We ran r2SCAN meta-GGA on ordered GeSe$_{0.25}$Te$_{0.75}$ [Cm] and found that its lattice constant a is 12.02 Å, its lattice constant b is 8.234 Å and its lattice constant c is 4.373 Å. We ran r2SCAN meta-GGA on Mg$_{3}$Y$_{3}$CuZnGa [P3] (remark: doubtful: the cell may not be fully relaxed) and found that its lattice constant a is 7.277 Å and its lattice constant c is 4.349 Å. We ran r2SCAN meta-GGA on AgCu2MnSe4 [I-42m] and found that its lattice constant a is 5.653 Å and its lattice constant c is 11.16 Å. We ran r2SCAN meta-GGA on In substituting for Pd (site 3 of 4) in Nb2PtPd9 [P4/mmm] (1 in 18) and found that its lattice constant a is 3.989 Å, its lattice constant c is 11.68 Å, its mean distance from the doped site to its 12 nearest neighbours is 2.799 Å and its change in volume per atom is 1.762 %. When BaMnS$_{2}$O$_{8}$ [P321] is calculated with r2SCAN meta-GGA, the lattice constant a is 5.123 Å and the lattice constant c is 7.612 Å. When As substituting for Te in Cu2ZnSiS2Te2 [Fmm2] (1 in 8) is calculated with r2SCAN meta-GGA, the lattice constant a is 7.694 Å, the lattice constant b is 8.019 Å, the lattice constant c is 11.22 Å, the mean distance from the doped site to its 4 nearest neighbours is 2.349 Å and the change in volume per atom is -1.766 %. We ran r2SCAN meta-GGA on Sc$_{19}$NbGe$_{12}$ [P312] and found that its lattice constant a is 7.934 Å and its lattice constant c is 11.68 Å. When RbSeS$_{2}$ [P1] is calculated with DFT (PBEsol), the lattice constant a is 6.005 Å, the lattice constant b is 6.310 Å, the lattice constant c is 6.891 Å, the density is 3.268 g/cm³, the mean distance to the nearest neighbour is 2.434 Å and the mean distance from Se to its nearest neighbour is 2.310 Å.